Q: What does ωB97X-D3(BJ) give for gaseous PH2(hmds)⁻ (doublet, in loosely held pieces, anion of: (bis(trimethylsilyl)amino)phosphine) (remark: the ion is at best metastable)?
A: The zero-point energy is 6.626 eV.

Q: What does PBEsol on HSE06 geometries give for the Zr_Al–Si_Al center in α-alumina [R-3c, no. 167] (charge +1, spin 1/2, about C1 symmetry, nucleus: Al with 6 O at 1.84 to 1.98 Å, 3.66 Å from the atom with the most spin) (remark: this charge is never the stable one; the sign means little, as η is near 1)?
A: The quadrupole coupling eQVzz/h of ²⁷Al is -2.47 MHz.

Q: What does PBEsol ΔSCF on r2SCAN+rVV10 geometries give for a C atom (in C12H33N4Zr; bonded to 3 H and N; one of 4 alike) of reacted Zr(NEtMe)4 (turned into C12H33N4Zr (with H from the slab, on Ga and O)) on amorphous InGaZnO4 surface with OH at an areal density of 6.9 nm⁻² (coverage = 0.43/nm2) (remark: not checked against measurements; one small patch, and a learned potential made the glass; the surface is metastable, as it has a lower form; other products may be lower)?
A: The core-level C 1s binding-energy shift (relative to C bonded to 3 H and N in gaseous Zr(NEtMe)4, a mean over 4 such atoms) is -0.85 eV.

Task: estimate the rev-vdW-DF2 result for SiCl3OH adsorbed on O-precovered (11.8 nm⁻²) Si-terminated Mo3Si(110) (1.35 nm² surface supercell) (remark: the surface itself rearranges; it may split as it lands; the layer has a lower arrangement that the search missed).
Answer: shortest bond from adsorbate O to surface Si 1.86 Å, O-H bond length within the adsorbate 1.03 Å, O-Si bond length within the adsorbate 1.70 Å and longest Si-Cl bond length within the adsorbate 2.03 Å